Computed values

BiOF (No. 62) by r2SCAN meta-GGA => electron effective mass 0.69 electron masses
Al2SiO5 (No. 6) by r2SCAN meta-GGA => electron effective mass 0.46 electron masses